When Na₃MnNp₂Se₆ (space group C2/m) is calculated with r²SCAN+rVV10, the centroid of the occupied Se 4p PDOS (E_VBM = 0) is -2.66 eV.
We ran r²SCAN+rVV10 on AgIn3Te4 (space group P-4m2) and found that its centroid of the occupied Te 5s PDOS (E_VBM = 0) is -11.21 eV, its occupation n_5p per Te atom is 4.4 and its centroid of the occupied Te 5p PDOS (E_VBM = 0) is -2.61 eV.
When ZnGa₂SeS₃ (space group P1) is calculated with DFT (r2SCAN), the centroid of the occupied Se 4p PDOS (E_VBM = 0) is -2.07 eV, the occupation n_3p per S atom is 4.7 and the centroid of the occupied S 3p PDOS (E_VBM = 0) is -2.49 eV.
When RbInTe₂ (space group I4/mcm) is calculated with r²SCAN+rVV10, the centroid of the occupied Te 5s PDOS (E_VBM = 0) is -10.13 eV, the occupation n_5p per Te atom is 4.6 and the centroid of the occupied Te 5p PDOS (E_VBM = 0) is -1.44 eV.
We ran r²SCAN+rVV10 on CsHgScBr₆ (space group P312) and found that its centroid of the occupied Br 4p PDOS (E_VBM = 0) is -1.43 eV.
When Cs₂TaSeBr₅ (space group I4mm) is calculated with r²SCAN+rVV10, the centroid of the occupied Br 4p PDOS (E_VBM = 0) is -1.96 eV.
When La(SeH)₂Cl (space group P2₁/m) is calculated with DFT (r2SCAN), the centroid of the occupied Se 4p PDOS (E_VBM = 0) is -2.29 eV, the occupation n_3p per Cl atom is 5.4 and the centroid of the occupied Cl 3p PDOS (E_VBM = 0) is -3.44 eV.
When Hg₃ZrSe₂Cl₆ (space group P3̄m1) is calculated with r²SCAN+rVV10, the centroid of the occupied Cl 3p PDOS (E_VBM = 0) is -1.66 eV.